{"formula": "monoclinic Ga2S3", "sg": "Cc, monoclinic", "xc": "r2SCAN+rVV10", "magnetic moment per atom [μ_B/atom]": 0.0}
{"formula": "PbSnS2", "sg": "P21/m, monoclinic", "xc": "r2SCAN+rVV10", "magnetic moment per atom [μ_B/atom]": 0.0}
{"formula": "Bi12WMo3Te2O36", "sg": "P1", "xc": "r2SCAN", "ρ [g cm⁻³]": 8.65, "E_compound − E_competing phases [meV/atom]": 6, "atomization energy per atom [eV atom⁻¹]": 4.54}
{"formula": "LaB3O6", "sg": "Cc", "xc": "HSE06", "calculated band gap [eV]": 7.0}